neutral Ti atom interacting with a neutral Lu atom in vacuum, lowest electronic state found, head-on collision, by centre-of-mass energy / scalar-relativistic MP2 (remark: not checked against measurements; less sure, as one determinant describes the pair poorly) / distance of closest approach (at 1 eV) 1.905 Å
neutral Mo atom interacting with a neutral Pb atom in vacuum, lowest electronic state found, head-on collision, by centre-of-mass energy / scalar-relativistic ωB97M-V (remark: not checked against measurements; lacks spin-orbit coupling, which matters here) / distance of closest approach (at 1 eV) 2.165 Å / distance of closest approach (at 3 eV) 2.031 Å / distance of closest approach (at 10 eV) 1.813 Å / distance of closest approach (at 30 eV) 1.568 Å / distance of closest approach (at 100 eV) 1.260 Å
neutral Lu atom interacting with a neutral W atom in vacuum, lowest electronic state found, head-on collision, by centre-of-mass energy / scalar-relativistic PBE0 (remark: not checked against measurements) / distance of closest approach (at 300 eV) 0.969 Å / distance of closest approach (at 1000 eV) 0.749 Å / distance of closest approach (at 3000 eV) 0.572 Å
neutral Mn atom interacting with a neutral Pb atom in vacuum, lowest electronic state found, head-on collision, by centre-of-mass energy / scalar-relativistic MP2 (remark: not checked against measurements; lacks spin-orbit coupling, which matters here) / distance of closest approach (at 1 eV) 2.145 Å / distance of closest approach (at 3 eV) 1.986 Å / distance of closest approach (at 10 eV) 1.734 Å / distance of closest approach (at 30 eV) 1.464 Å / distance of closest approach (at 100 eV) 1.162 Å
neutral C atom interacting with a neutral Ta atom in vacuum, lowest electronic state found, head-on collision, by centre-of-mass energy / scalar-relativistic CCSD(T) (remark: not checked against measurements) / distance of closest approach (at 300 eV) 0.637 Å / distance of closest approach (at 1000 eV) 0.4369 Å / distance of closest approach (at 3000 eV) 0.2902 Å
neutral Cr atom interacting with a neutral Co atom in vacuum, lowest electronic state found, head-on collision, by centre-of-mass energy / scalar-relativistic MP2 (remark: not checked against measurements; far from CCSD(T), as second order isn't enough) / distance of closest approach (at 1 eV) 1.381 Å / distance of closest approach (at 3 eV) 1.314 Å / distance of closest approach (at 10 eV) 1.221 Å / distance of closest approach (at 30 eV) 1.086 Å
neutral Ar atom interacting with a neutral Cu atom in vacuum, lowest electronic state found, head-on collision, by centre-of-mass energy / scalar-relativistic CCSD(T) (remark: not checked against measurements) / distance of closest approach (at 1 eV) 1.982 Å / distance of closest approach (at 3 eV) 1.710 Å / distance of closest approach (at 10 eV) 1.444 Å / distance of closest approach (at 30 eV) 1.197 Å / distance of closest approach (at 100 eV) 0.919 Å / distance of closest approach (at 300 eV) 0.700 Å
an isolated pair of neutral In and I atoms, lowest electronic state found, head-on collision, by centre-of-mass energy / scalar-relativistic LDA (remark: not checked against measurements) / distance of closest approach (at 1000 eV) 0.733 Å / distance of closest approach (at 3000 eV) 0.529 Å
an isolated pair of neutral Cl and Xe atoms, lowest electronic state found, head-on collision, by centre-of-mass energy / scalar-relativistic r2SCAN (remark: not checked against measurements) / distance of closest approach (at 1 eV) 2.288 Å / distance of closest approach (at 3 eV) 2.067 Å / distance of closest approach (at 10 eV) 1.768 Å / distance of closest approach (at 30 eV) 1.471 Å / distance of closest approach (at 100 eV) 1.155 Å / distance of closest approach (at 300 eV) 0.857 Å
neutral C atom interacting with a neutral Au atom in vacuum, lowest electronic state found, head-on collision, by centre-of-mass energy / scalar-relativistic PBE0 (remark: not checked against measurements) / distance of closest approach (at 1 eV) 1.438 Å / distance of closest approach (at 3 eV) 1.377 Å / distance of closest approach (at 10 eV) 1.248 Å / distance of closest approach (at 30 eV) 1.074 Å / distance of closest approach (at 100 eV) 0.855 Å / distance of closest approach (at 300 eV) 0.658 Å
an isolated pair of neutral Cr and I atoms, lowest electronic state found, head-on collision, by centre-of-mass energy / scalar-relativistic MP2 (remark: not checked against measurements) / distance of closest approach (at 1000 eV) 0.617 Å
neutral Cr atom interacting with a neutral Bi atom in vacuum, lowest electronic state found, head-on collision, by centre-of-mass energy / scalar-relativistic r2SCAN (remark: not checked against measurements; lacks spin-orbit coupling, which matters here) / distance of closest approach (at 1 eV) 2.050 Å / distance of closest approach (at 3 eV) 1.929 Å / distance of closest approach (at 10 eV) 1.718 Å / distance of closest approach (at 30 eV) 1.467 Å / distance of closest approach (at 100 eV) 1.173 Å
neutral Cu atom interacting with a neutral Zr atom in vacuum, lowest electronic state found, head-on collision, by centre-of-mass energy / scalar-relativistic r2SCAN (remark: not checked against measurements) / distance of closest approach (at 1000 eV) 0.603 Å / distance of closest approach (at 3000 eV) 0.4229 Å
neutral Ga atom interacting with a neutral Xe atom in vacuum, lowest electronic state found, head-on collision, by centre-of-mass energy / scalar-relativistic Hartree-Fock (remark: not checked against measurements) / distance of closest approach (at 1 eV) 2.676 Å / distance of closest approach (at 3 eV) 2.262 Å / distance of closest approach (at 10 eV) 1.847 Å / distance of closest approach (at 30 eV) 1.504 Å / distance of closest approach (at 100 eV) 1.161 Å / distance of closest approach (at 300 eV) 0.904 Å
neutral Zr atom interacting with a neutral Te atom in vacuum, lowest electronic state found, head-on collision, by centre-of-mass energy / scalar-relativistic r2SCAN (remark: not checked against measurements; r2SCAN's free Zr atom has a configuration that isn't the lowest in CCSD(T)) / distance of closest approach (at 1 eV) 1.991 Å / distance of closest approach (at 3 eV) 1.925 Å / distance of closest approach (at 10 eV) 1.772 Å / distance of closest approach (at 30 eV) 1.545 Å / distance of closest approach (at 100 eV) 1.239 Å
an isolated pair of neutral Co and Zr atoms, lowest electronic state found, head-on collision, by centre-of-mass energy / scalar-relativistic ωB97M-V (remark: not checked against measurements) / distance of closest approach (at 1 eV) 1.627 Å / distance of closest approach (at 3 eV) 1.536 Å / distance of closest approach (at 10 eV) 1.389 Å / distance of closest approach (at 30 eV) 1.215 Å / distance of closest approach (at 100 eV) 0.995 Å / distance of closest approach (at 300 eV) 0.795 Å